Simulation summary

When BaGa12O19 [P63mc] (at 300 K) is calculated with r2SCAN, the median free path (heat carriers) is 20 nm, the median speed (heat carriers) is 3.2 km/s and the median lifetime (heat carriers) is 7.2 ps.

We ran r2SCAN on UScS₃ [Cmcm, orthorhombic] (600 K) and found that its median free path (heat carriers) is 8.7 nm, its median speed (heat carriers) is 2.4 km/s and its median lifetime (heat carriers) is 5.3 ps.

When SnZr₃O₈ [P4̄3m, cubic] (300 K) is calculated with r2SCAN, the median free path (heat carriers) is 6.5 nm, the median speed (heat carriers) is 3.1 km/s and the median lifetime (heat carriers) is 1.9 ps.

When GeSbP [Pm, monoclinic] (600 K) is calculated with r²SCAN+rVV10, the median free path (heat carriers) is 38 nm, the median speed (heat carriers) is 2.0 km/s and the median lifetime (heat carriers) is 23 ps.

We ran r2SCAN on Y₃RbF₁₀ [Fm3̄m, cubic] (300 K) and found that its median free path (heat carriers) is 44 nm, its median speed (heat carriers) is 2.7 km/s and its median lifetime (heat carriers) is 11 ps.

We ran r2SCAN on Mg₄CuO₅ [C2/m, monoclinic] (600 K) and found that its median free path (heat carriers) is 29 nm, its median speed (heat carriers) is 5.1 km/s and its median lifetime (heat carriers) is 5.5 ps.

When RuN2 [Pnnm] (at 600 K) is calculated with r2SCAN, the median free path (heat carriers) is 28 nm, the median speed (heat carriers) is 4.0 km/s and the median lifetime (heat carriers) is 6.3 ps.

We ran r2SCAN on BaY2Si2O7F2 [P-1] (at 300 K) and found that its median free path (heat carriers) is 35 nm, its median speed (heat carriers) is 3.1 km/s and its median lifetime (heat carriers) is 11 ps.